MgPbSSe in P3m1, No. 156 was studied in DFT (PBEsol), where its mean electron effective mass equals 0.42 m_e.
Within mBJ, tin dioxide in P6₂22, No. 180 is found to have a mean electron effective mass of 0.48 m_e. Measurements on SnO2 (P42/mnm) find an electron mass of 0.3 m_e (density-of-states).
Within BLYP, Sc2In2GaN5 in R3m is found to have a mean electron effective mass of 0.16 m_e.
Ta₃VS₁₀ in Amm2, No. 38 was studied in DFT (r2SCAN) (remark: doubtful), where its mean electron effective mass equals 2.14 m_e.
W3MoSe8 in P-6m2 was studied in PBE+D3(BJ), where its mean electron effective mass equals 0.49 m_e.
CdZnMo₂O₈ in P2, No. 3 (ε_biax = +1.6% in the (100) plane, all other strains zero) was studied in DFT (PBEsol), where its mean electron effective mass equals 1.50 m_e.
Li₃SbTe₃S in R3m, No. 160 was studied in PBEsol+SOC (remark: doubtful: the gap is so narrow that the bands may be inverted), where its mean electron effective mass equals 0.36 m_e.
Within LDA+U, Ba₂TiPbO₆ in Amm2, No. 38 (+1.5% (001) biaxial strain) is found to have a mean electron effective mass of 0.39 m_e.
Within DFT (r2SCAN), delafossite AgTaN₂ (ε_biax = +2% in the (0001) plane, all other strains zero) is found to have a mean electron effective mass of 0.40 m_e.
Pb₂BiNbO₆ in Amm2, No. 38 (-2% (010) biaxial strain) was studied in mBJ, where its mean electron effective mass equals 0.88 m_e.
SnGeSeTe in R3m, No. 160 (+3.38% shear, axes [0001] and [11̄00]) was studied in DFT (PBEsol) (remark: doubtful: the gap is so narrow that the bands may be inverted), where its mean electron effective mass equals 0.17 m_e.
InAlSb₂ in P4̄m2, No. 115 (+3% shear, axes [001] and [110]) was studied in DFT (PBE), where its mean electron effective mass equals 0.05 m_e.
Within DFT (PBEsol), a sheet of ScSnSbS4 (remark: doubtful: differences from other cells or methods may come from unequal k-meshes, smearings or other settings) is found to have a mean electron effective mass of 0.79 m_e.
HgZn₅S₆ in P3m1, No. 156 was studied in DFT (PBE), where its mean electron effective mass equals 0.14 m_e.
YSc2AlN4 in Pm (on the lattice of YGa2AlN4) was studied in LAK, where its mean electron effective mass equals 0.95 m_e.
Sn₂GeSiO₈ in I4̄, No. 82 was studied in DFT (PBEsol), where its mean electron effective mass equals 0.18 m_e.